According to r2SCAN on r2SCAN+rVV10 geometries, an N atom (in C6H14N; bonded to 2 C, and to Ga of the surface) of the adsorbed product of the step SiH3(NiPr2) → SiH3* + NiPr2* on pristine GaAs (110) facet (coverage 0.74 per nm²) (remark: the product may have lower forms) has a ground-state q_Bader(N) of -1.26 e, a final-state partial charge on N from Bader analysis, including the charge of the core hole of -1.19 e and a Bader electrons gained by the adsorbate upon core-hole creation (overestimates the charge transfer) of 0.35.
At the r2SCAN on r2SCAN+rVV10 geometries level, an N atom (in C2H6N; bonded to 2 C, and to Si of the surface) of reacted Hf(NMe2)4 (split into C6H17HfN3 (on N and Si), H (on N) and C2H6N (on Si)) on bare β-Si3N4 (10-10) surface (coverage 0.76 per nm²) (remark: other products may be lower) shows a ground-state q_Bader(N) of -1.58 e, a final-state partial charge on N from Bader analysis, including the charge of the core hole of -1.34 e and a Bader electrons gained by the adsorbate upon core-hole creation (overestimates the charge transfer) of 0.20.
According to r2SCAN, B on Al's site next to Y on Al's site in wurtzite AlN (P63mc) (charge 0) has a Bader partial charge q on one nitrogen atom lying 1.1 Å from the defect center of -2.27 e, a Bader partial charge q on one nitrogen atom lying 2.1 Å from the defect center of -2.28 e, a 2-atom average of the Al net atomic charge (Bader) at 2.6 Å from the defect center of 2.39 e, a 2-atom average of the N net atomic charge (Bader) at 2.6 Å from the defect center of -2.35 e, a 2-atom average of the N net atomic charge (Bader) at 3.0 Å from the defect center of -2.27 e and a 2-atom average of the Al net atomic charge (Bader) at 3.0 Å from the defect center of 2.39 e.
According to r2SCAN on r2SCAN+rVV10 geometries, a surface N atom (bonded to H and Si, and to Si of the adsorbate; donating an H bond to N; level with the adsorbate-free surface's top heavy atom) beside the adsorbed product of the step N-H* + Si2Cl6 → N-Si(SiCl3)Cl2* + HCl (SiCl3 = trichlorosilyl) on (101) surface of α-cristobalite SiO2 with NH2 at a coverage of 4.9 nm⁻² (coverage 0.61 per nm²) (remark: one of several forms of this termination; the surface is metastable, as it has a lower form; the product may have lower forms) has a ground-state q_Bader(N) of -2.01 e and a final-state partial charge on N from Bader analysis, including the charge of the core hole of -1.60 e.
At the r2SCAN level, the N_{P}–Si_{In} center in zinc-blende InP (F-43m, No. 216) (charge +1, atom: N with 1 Si at 1.79 Å and 3 In at 2.39 Å, part of the defect) shows a N Bader charge q (ground state) of -1.65 e.
At the r2SCAN level, N trapped at a vacancy of Ta in Ta2C (P-3m1) (N next to 5 Ta and 1 C, host C displaced off the lattice sites) shows a q_Bader(N) of -1.63 e and a QTAIM atomic basin volume of N of 10.6 Å3.
According to r2SCAN on r2SCAN+rVV10 geometries, a surface N atom (bonded to 5 Ti, and to B of the adsorbate; 0.1 Å below the adsorbate-free surface's top heavy atom) beside the adsorbed product of the step BH3 → BH2* + H* on bare TiN(100) (coverage 0.86 per nm²) (remark: the product may have lower forms) has a ground-state q_Bader(N) of -2.11 e and a final-state partial charge on N from Bader analysis, including the charge of the core hole of -1.71 e.